Simulation summary

formula  case  functional  remark  per-cell reduction in infrared intensity I_IR, from peak height as a single-line equivalent [km/mol]
SiO2(101) (α-cristobalite, 4.9 single silanols/nm²)  loss peak (mostly the O-H stretch of hydrogen-bonded OH bonded to Si) in the infrared difference spectrum (after less before, reacting groups only, field normal to the surface, 20 cm-1 line width) of the step Hf-O-H* + Ti(OMe)4 → Hf-O-Ti(OMe)3* + MeOH (earlier: HfCl4 binds at O-H and loses Cl as HCl, then H2O replaces the grafted group's Cl with OH, releasing HCl (three times)), cell covering 1.6 square nanometres  r2SCAN+rVV10  not checked against measurements; the product may have lower forms  250